[PBEsol] hafnium cobalt nitride Hf2CoN [Cmcm, No. 63], -1.6% uniaxial strain along [010]: density of states N(E) averaged over approximately EF ± 0.2 eV = 0.692 states/eV per atom, energy difference ΔE with respect to the unstrained lattice = 2.902 meV atom⁻¹, axial stress under uniaxial loading (tensile positive) = -4.170 GPa
[HSE12s+SOC] NiCuAl2 [R3m]: density of states N(E) averaged over approximately EF ± 0.2 eV = 0.247 states/eV per atom, mean magnitude of the group velocity on the Fermi surface = 8.003 10⁵ m/s
[optB88-vdW] Ba2AuIn3 [Cm]: density of states N(E) averaged over approximately EF ± 0.2 eV = 0.680 states/eV per atom
[LDA] V3Mo3Pd2 [R32]: density of states N(E) averaged over approximately EF ± 0.2 eV = 1.411 states/eV per atom
[HSE12+SOC] Y2NBi [P4/nmm], +1% biaxial strain in the (110) plane: density of states N(E) averaged over approximately EF ± 0.2 eV = 0.024 states/eV per atom, energy difference ΔE with respect to the unstrained lattice = 2.693 meV atom⁻¹, average in-plane stress (σxx + σyy)/2 (tensile > 0) = 1.826 GPa
[r2SCAN-L] Mo-Al compound Mo5Al [Cmmm, No. 65]: density of states N(E) averaged over approximately EF ± 0.2 eV = 0.969 states/eV per atom
[HSE06] Sc2GeSe [R-3m, No. 166], +1.12% shear strain between [0001] and [1-100]: density of states N(E) averaged over approximately EF ± 0.2 eV = 0.123 states/eV per atom, energy difference ΔE with respect to the unstrained lattice = 0.517 meV atom⁻¹, σ_shear = 0.710 GPa
[HSE12s] Pt-Ni-Zn compound Pt2NiZn [Cmmm, No. 65] (remark: doubtful: the cell isn't fully relaxed): density of states N(E) averaged over approximately EF ± 0.2 eV = 0.290 states/eV per atom, mean magnitude of the group velocity on the Fermi surface = 7.108 10⁵ m/s
[r2SCAN-L] Al3NiRh2Ti2Hf [Amm2, No. 38]: density of states N(E) averaged over approximately EF ± 0.2 eV = 0.422 states/eV per atom
[LDA] Au-Pd-Sn compound AuPdSn [F-43m, No. 216], on the lattice of AuInSn: density of states N(E) averaged over approximately EF ± 0.2 eV = 0.549 states/eV per atom, mean magnitude of the group velocity on the Fermi surface = 7.796 10⁵ m/s
[r2SCAN+D3(BJ)+SOC] Sb2Al2PAs3 [R3m, No. 160]: density of states N(E) averaged over approximately EF ± 0.2 eV = 0.344 states/eV per atom
[r²SCAN] IrZnCuGa [F-43m]: density of states N(E) averaged over approximately EF ± 0.2 eV = 0.371 states/eV per atom, mean magnitude of the group velocity on the Fermi surface = 8.471 10⁵ m/s, orientationally averaged unscreened plasma frequency = 7.413 eV, directionally averaged resistivity–mean free path product = 7.966 10⁻¹⁶ Ω m²